PET-OMat-S (machine-learned potential) predicts that Hf4GeSi (space group I422) has a single-crystal elastic constant C44 of 108.5 GPa, a Voigt-Reuss-Hill Poisson ratio ν_VRH of 0.226, a longitudinal wave velocity of the polycrystalline aggregate of 4.622 km/s, a polycrystalline shear wave velocity of 2.749 km/s and a Debye temperature from elastic constants of 339.1 K.